Computed values

## FeCoNi (I4mm), -2% biaxial strain in the (100) plane
SevenNet-0 (machine-learned potential) results
strain energy: 4.253 meV/atom
mean biaxial stress (tension positive): -3.409 GPa

## 4H-silicon carbide, ε_biax = -2.4% in the (0001) plane
r2SCAN results
strain energy: 24.76 meV/atom
mean biaxial stress (tension positive): -16.67 GPa

## MoHf₂C₃ (#186), uniaxial ε_[112̄0] = +4.5%, ε_⊥ = 0
PET-OMat-S (machine-learned potential) results
strain energy: 20.62 meV/atom
uniaxial stress (+ tensile, − compressive): 9.779 GPa

## MgZn₂O₃ (#44), ε_biax = +0.8% in the (001) plane
rigid-ion Morse (force field) results
strain energy: 0.338 meV/atom
mean biaxial stress (tension positive): 0.546 GPa

## B2 cobalt aluminide (#221), ε_biax = +1% in the (110) plane
EAM (force field) results
strain energy: 2.321 meV/atom
mean biaxial stress (tension positive): 3.337 GPa

## AuCu₉Ga₂ (#156), ε_biax = +1.6% in the (0001) plane
PBE results
strain energy: 3.366 meV/atom
mean biaxial stress (tension positive): 2.533 GPa

## ordered W₀.₅Mo₀.₅S₂, ultrathin sheet, biaxial in-plane strain ε = +0.75%
PET-OMAD-S (machine-learned potential) results
strain energy: 1.731 meV/atom
mean in-plane stress (σ_xx + σ_yy)/2 (negative in compression): 1.285 N/m

## TaMo2Cu2Al6 (Cm), -0.8% biaxial strain in the (001) plane
PET-OMat-S (machine-learned potential) results
strain energy: 0.922 meV/atom
mean biaxial stress (tension positive): -1.247 GPa

## vacancy-ordered double perovskite cesium tellurium chloride, +2% (001) biaxial strain, out-of-plane dimension fixed
r2SCAN results
strain energy: 2.038 meV/atom
mean biaxial stress (tension positive): 0.462 GPa

## ordered GeS₀.₅Se₀.₅, ultrathin sheet, biaxial in-plane strain ε = +1.2%
PET-MAD-S 1.6 (machine-learned potential) results
remark: doubtful: it relaxed to a cell whose proportions differ from the given one's by over 8%
strain energy: 1.551 meV/atom
mean in-plane stress (σ_xx + σ_yy)/2 (negative in compression): 0.485 N/m

## ReSTe (#216), +1.5% (001) biaxial strain, out-of-plane dimension fixed
SevenNet-0 (machine-learned potential) results
strain energy: 3.132 meV/atom
mean biaxial stress (tension positive): 1.438 GPa

## ordered ZnSn₀.₅Si₀.₅O₃ (#146), ε_biax = +3% in the (112̄0) plane
PBEsol results
strain energy: 17.89 meV/atom
mean biaxial stress (tension positive): 9.519 GPa